DFT results

Crystal; Space group; System; Theory; Result; experimental value
GeBi₂S₂Te₂; R3m, #160; at 1.5 GPa; rVV10; volume 28.0 Å³/atom; -
SnSi2; I-4m2; -; PBEsol; "lattice parameter along the a axis 4.100 Å; lattice parameter c 17.43 Å; crystal density 3.963 g/cm^3; mean distance to the closest neighbouring atom 2.487 Å; minimum distance from Sn to its nearest neighbors 2.562 Å; maximum distance from Sn to its first-shell neighbors 2.571 Å"; -
WMo3N4; P-1; -; PBE; DOS near E_F (about ±0.4 eV) 0.461 states/eV per atom; -
TiN; Fm-3m; on the lattice of ZrN; MACE-MPA-0 (machine-learned potential); "G_VRH 62.14 GPa; polycrystalline Young's modulus (Hill) 152.4 GPa; second-order elastic constant C11 125.5 GPa; second-order elastic constant C12 76.30 GPa; second-order elastic constant C44 113.4 GPa; isotropic Poisson ratio (VRH) 0.226"; "unstrained TiN (NaCl type, Fm-3m): Young's modulus 390 GPa; unstrained TiN (cubic, Fm-3m): shear modulus 192 GPa, Poisson's ratio 0.19"